1. Mn2Co4GaSi [R-3m]: DFT (PBEsol) a-axis lattice constant 3.955 angstrom, unit-cell parameter c 19.39 angstrom
2. NbW<sub>2</sub>CN<sub>2</sub> [P-6m2, No. 187], neutral point defect W<sub>Nb</sub>, 24-atom simulation cell: DFT (PBE) density of electronic states g(E) within roughly 0.4 eV on either side of the Fermi level 0.324 states/eV per atom
3. SiGe<sub>2</sub>N<sub>4</sub> [P2<sub>1</sub>/m, No. 11]: PET-OMAD-S (machine-learned potential) atomic volume 11.7 Å³ per atom
4. HfNbC<sub>2</sub> [P4/mmm, No. 123], neutral point defect V<sub>Hf</sub>, 32-atom supercell, elemental reference states: DFT (PBEsol) (remark: doubtful) energy of formation 7.32 eV
5. Ti<sub>2</sub>PtNiSi<sub>2</sub> [P2<sub>1</sub>/m, No. 11]: DFT (PBE) (remark: doubtful: it includes the strain energy of another functional's geometry) heat of formation -0.91 eV/atom
6. Mg2ZnO3 [I4/mmm], (001) surface, 6.3 Å film: PBE0@PBE calculated direct band gap 5.383 eV
7. HfSSe [Cm, No. 8], nanosheet, 2L: MACE-MPA-0+D3(BJ) (machine-learned potential) energy of cleavage 0.44 J/m^2
8. Na<sub>4</sub>SiGeO<sub>6</sub> [Cm, No. 8]: AM05 average electron effective mass 0.47 m₀